Simulation summary

PBE+SOC gives tetragonal AuGaAl in I-4m2, no. 119 (at a (001) biaxial strain of +4.5%) a N(E) within ~0.4 eV of EF of 0.301 states/eV per atom. Experimentally, Cs (Im-3m) has a shear modulus of 0.67 GPa (bcc, 298 K, annealed), a Young's modulus of 1.7 GPa (bcc, 298 K), a C11 of 2.5 GPa (bcc, 298 K), a C12 of 2.06 GPa (cubic, single crystal, 78 K) and a C44 of 1.48 GPa (bcc, single crystal, 78 K). LDA predicts that bcc cesium has a N(E) within ~0.4 eV of EF of 1.183 states/eV per atom, a G_VRH of 0.91 GPa, a Hill Young's modulus EH of 2.42 GPa, an elastic stiffness coefficient c11 of 2.86 GPa, an elastic stiffness coefficient c12 of 2.34 GPa and an elastic stiffness coefficient c44 of 1.93 GPa. Experiment gives YCo5 (P6/mmm) an ordered moment of 1.72 μB (CaCu5 type, for Co, 3g site, neutron diffraction). r²SCAN gives hexagonal YCo5 in P6/mmm, no. 191 a N(E) within ~0.4 eV of EF of 1.047 states/eV per atom, a spin polarisation near the Fermi level of -73.83 % and a maximum atom-resolved spin moment of 1.756 μ_B. revPBE gives rhombohedral molybdenum in R-3m, no. 166 a N(E) within ~0.4 eV of EF of 0.649 states/eV per atom. LDA gives the point defect Bi_Te in trigonal NbWS3Te in P3m1, no. 156 (at a (0001) biaxial strain of +0.8% (ordered structure's axes), site fraction 1/4) (remark: doubtful) a N(E) within ~0.4 eV of EF of 0.538 states/eV per atom. r²SCAN predicts that the point defect Bi_Ta in 1T-tantalum disulfide (dopant: Bi, 25%) has a N(E) within ~0.4 eV of EF of 0.330 states/eV per atom. rev-vdW-DF2 predicts that Ga substituting for Pt in TiPtS2Se2 in P-3m1 (1 in 4) has a N(E) within ~0.4 eV of EF of 0.298 states/eV per atom. PBE predicts that trigonal PdTeSe in P3m1, no. 156 has a N(E) within ~0.4 eV of EF of 0.446 states/eV per atom. PBE+D3(BJ) gives the neutral point defect V_O (site 3 of 4) in trigonal CdCu3O4 in P3m1, no. 156 (supercell size: 32 atoms) a N(E) within ~0.4 eV of EF of 0.821 states/eV per atom. r²SCAN predicts that orthorhombic NbWSi4 in Cmmm, no. 65 has a N(E) within ~0.4 eV of EF of 0.255 states/eV per atom. LAK gives the point defect Pb_Ta in trigonal TaNbC in P3m1, no. 156 (dopant: Pb, 11.1%) a N(E) within ~0.4 eV of EF of 0.282 states/eV per atom. r²SCAN predicts that the point defect Pt_Ni (site 1 of 3) in monoclinic CoNi3Si4 in Pm, no. 6 (1 out of 12) has a N(E) within ~0.4 eV of EF of 0.269 states/eV per atom.